Computed values

CF3CCHC(CF2)O on θ-CuAl2(101), Al/Cu termination / rev-vdW-DF2 / shortest O–Al bond length between adsorbate and surface: 1.89 Å / shortest C–Al bond length between adsorbate and surface: 1.99 Å / shortest C–Cu bond length between adsorbate and surface: 2.10 Å / O–C bond length in the adsorbate: 1.43 Å / maximum C–C bond distance in the adsorbate: 1.49 Å / longest C-F bond length in the adsorbate: 1.43 Å